DFT results

YScTa2O8 (P2), P at the O position (next to 1 Ta), 1 of 16 replaced / SevenNet-0 (machine-learned potential) / ΔE_sub: 6.71 eV
Ta2NbGe6, (001) film, about 14 Å thick ({0001} on the underlying hexagonal axes), with Hf for the outermost Ta / GGA-PBE / average DOS within approximately ±0.2 eV of the Fermi level: 0.517 states/eV per atom